Computed values

Al2AuZr, (001) film, roughly 13 angstroms thick, using the ordered phase's crystallographic axes, outermost aluminum atoms replaced by tin by TM -> work function Φ 4.54 eV
ordered CdS0.6Se0.4 (100) surface in Immm, No. 71, 5.8 Å thick by r2SCAN meta-GGA -> work function Φ 5.04 eV
Ba5Mg4Ga in P4/mmm, (110) surface, 8.8 Å film by DFT (PBEsol) -> work function Φ 2.62 eV
Fe2NiW (100) surface in I-4m2, No. 119, 5.4 Å thick by HSEsol -> work function Φ 4.42 eV
InPdPt (010) surface in C2/m, No. 12, 6.2 Å thick by DFT (PBEsol) -> work function Φ 4.71 eV
MgRh3Y2 (10-10) surface in P-3m1, No. 164, 4.0 Å thick by rev-vdW-DF2 -> work function Φ 3.26 eV
RuTa, (010) film, film thickness ~10 Å by HSE06 hybrid DFT -> work function Φ 3.86 eV
Mo5Ti2 (0001) surface in R-3m, No. 166, 12.7 Å thick by rMS-RPBEl -> work function Φ 3.79 eV
PtAgO2 in P2/m, (001) surface, 19.5 Å film by r²SCAN+SOC -> work function Φ 5.60 eV
Cu3Pd (10-10) surface in P63/mmc, No. 194, 9.0 Å thick by r2SCAN meta-GGA -> work function Φ 4.88 eV
Ru2SiW, (110) film, roughly 8 angstroms thick, using the ordered phase's crystallographic axes, outermost ruthenium atoms replaced by cobalt by DFT (PBEsol) -> work function Φ 4.64 eV
InY2Zn (110) surface in Fm-3m, No. 225, 7.7 Å thick by DFT-LDA -> work function Φ 3.92 eV
AlIrMgZr (110) surface in F-43m, No. 216, 11.3 Å thick by vdW-DF-cx -> work function Φ 3.29 eV
FeMnPtTi (110) surface in F-43m, No. 216, 4.2 Å thick by DFT (PBEsol) (remark: doubtful) -> work function Φ 4.41 eV
SrCaGa2, (010) film, about 8 Å thick (on the ordered crystal's own axes), with Ba for the outermost Ca by TM -> work function Φ 2.45 eV
C3La2MoW (010) surface in Cm, No. 8, 3.4 Å thick by DFT (PBEsol) -> work function Φ 2.24 eV
Mn3Sb, (111) film, about 9 Å thick by PBEsol+SOC -> work function Φ 4.36 eV
AgCuHf2 (110) surface in P4mm, No. 99, 11.7 Å thick by r²SCAN+SOC -> work function Φ 4.33 eV
NTaW (100) surface in P4/nmm, No. 129, 9.2 Å thick by r2SCAN meta-GGA -> work function Φ 3.83 eV
delta-Pd2Al3 in P-3m1, (11-20) surface, 8.4 Å film by DFT-LDA -> work function Φ 4.91 eV
CoFe5Ni4 (110) surface in P4/mmm, No. 123, 3.5 Å thick by DFT (PBEsol) -> work function Φ 4.79 eV
Bi2Hg (10-10) surface in P-3m1, No. 164, 7.8 Å thick by r2SCAN meta-GGA -> work function Φ 4.23 eV
CaGe4In2Ir4, (001) film, roughly 13 angstroms thick, using the ordered phase's crystallographic axes, outermost germanium atoms replaced by silicon by DFT-LDA -> work function Φ 4.91 eV
CoGeRuTi (110) surface in F-43m, No. 216, 6.3 Å thick by HSE06 hybrid DFT (remark: doubtful) -> work function Φ 4.12 eV
Fe2MgSc3 (110) surface in P4/mmm, No. 123, 11.0 Å thick by DFT-LDA -> work function Φ 2.92 eV
RuPt8 in I4/mmm, (110) surface, 17.6 Å film by DFT (PBEsol) -> work function Φ 5.73 eV
hP6-B2W (10-10) surface, 5.0 Å thick by DFT-LDA -> work function Φ 4.87 eV
Ru2AgCu3 in Amm2, (010) surface, 5.0 Å film by r2SCAN meta-GGA -> work function Φ 4.59 eV
Ag5Pt (10-10) surface in P-62m, No. 189, 17.0 Å thick by r2SCAN meta-GGA -> work function Φ 4.15 eV
BiCa2Pd2 (100) surface in P4/mbm, No. 127, 7.8 Å thick by r²SCAN+rVV10+SOC -> work function Φ 2.90 eV
NbRhSb (110) surface in F-43m, No. 216, 10.9 Å thick by DFT-LDA -> work function Φ 4.24 eV
FeIr2 (100) surface in C2/m, No. 12, 14.0 Å thick by HSE12s (remark: not the ground state; doubtful) -> work function Φ 4.77 eV